Calculations on H2O2-induced Ge–Ge bond oxidation in a GeH(GeH3)2-GeH3 cluster modeling elemental Ge under aqueous conditions (one-step oxidation pathway at c_etchant = 1 M, model with 3 additional explicit H₂O) with r2SCAN-D4/SMD//B3LYP-D4 (remark: this method missed its lab check; the change with temperature is unreliable; B3LYP-D4 and ωB97M-V disagree, so the saddle may be misplaced; ωB97M-V's barriers for Ge and SiGe are far above those from measured etch rates) yield a log10 of the per-bond transition state theory rate in s⁻¹ at 80 °C in 1 M etchant of -4.7.
Calculations on H3O⁺-promoted acid hydrolysis of the Si-Br bond of the halogen-etched Si model cluster SiH2(SiH3)-Br in water (3 additional explicit H₂O, etchant at 1 mol L⁻¹, associative reaction path) with PBE0-D3(BJ)/SMD//B3LYP-D4 (remark: this method missed its lab check; the change with temperature is unreliable; rough, as its top isn't a saddle; probably too high, as the hydronium must stay beside the bond) yield a log10 of the per-bond transition state theory rate in s⁻¹ at 80 °C in 1 M etchant of 3.3 and a log10 of the per-bond transition state theory rate in s⁻¹ at 160 °C in 1 M etchant of 3.3.